Compound; Space group; Case; Method; Remark; Result
In2Se3; Cc; -; r2SCAN+rVV10 and r2SCAN; signs depend on the cell's orientation; "piezoelectric modulus d31 -2.2 pC/N; piezoelectric modulus d32 -2.3 pC/N; piezoelectric modulus d33 3.8 pC/N; piezoelectric modulus d35 1.4 pC/N"
Bi3(Se2O5)(SeO3)3F; P2_1; -; DFT (r2SCAN); -; "C11 68.9 GPa; C12 19.2 GPa; C13 20.7 GPa; C22 56.5 GPa; C23 15.5 GPa; C33 45.3 GPa"
SiAsSe; Pnna; evaluated at temperature T = 600 K; r2SCAN+rVV10; -; "κL 2.9 W/m·K; κL (isotopically pure) 2.9 W/m·K; κph with boundary scattering for 100 nm grains 2.0 W/m·K; phonon thermal diffusivity Dph 1.8 mm²/s; heat capacity at constant volume (Cv) 1.63 MJ/(m³ K); heat-capacity-weighted mean anharmonic linewidth relative to frequency (%) 1.9"
CaZnCoF6; P-31c; -; r2SCAN+U; -; "square root of the per-axis mean-square displacement (MSD) of Ca at 298 K 0.090 Å; square root of the per-axis mean-square displacement (MSD) of Zn at 298 K 0.093 Å; square root of the per-axis mean-square displacement (MSD) of Co at 298 K 0.091 Å; square root of the per-axis mean-square displacement (MSD) of F at 298 K 0.115 Å"